DFT results

Calculations on the first intermediate in the aqueous cleavage of the Hf-O bond of Hf(OSiH3)2(OH)-OSiH3 (a cluster model of a silicate of Hf) by HF (3 further explicit waters, etchant at 1 mol/L, a path on which the metal first binds the new group; at this point: with the bond whole and a new group other than water on the metal) with B3LYP-D4/C-PCM yield a Hf-O bond distance (bond to the leaving group) of 2.075 Å, an interatomic distance between Hf and F in the new bond of 2.014 Å and an angle between the newly formed bond and the leaving-group bond of 163 deg.